Formula; Symmetry; Case; Functional; Result
SnGaSrH; P3m1; -; GGA-PBEsol; "C33 53.54 GPa; C44 32.82 GPa; polycrystalline Poisson's ratio ν (Hill average) 0.196; v_L (polycrystal) 4.064 km/s; shear sound speed (polycrystalline) 2.500 km/s; Θ_D (elastic) 296.4 K"
Nb₂Ru₃Ti; P-3m1; -; GGA-PBEsol; "polarization-averaged intraband plasma energy 4.785 eV; in-plane Drude plasma frequency 4.534 eV; Drude plasma frequency for light polarized along c 5.253 eV; ρ_0λ averaged over transport directions 7.531 10⁻¹⁶ Ω m²; ρ_0λ within the basal plane 8.089 10⁻¹⁶ Ω m²; bulk resistivity × MFP, c direction 6.618 10⁻¹⁶ Ω m²"
Al₆WTi; Cmmm; -; PW91; calculated band gap E_g 0.0 eV
2H-aluminum nitride; -; +2% biaxial strain parallel to (0001), zero out-of-plane strain; r²SCAN+rVV10; CBM effective mass 0.30 m_0